DFT results

MgTi<sub>2</sub>P<sub>3</sub>O<sub>12</sub> in R-3c | r²SCAN | ΔE<sub>f</sub> -2.81 eV atom⁻¹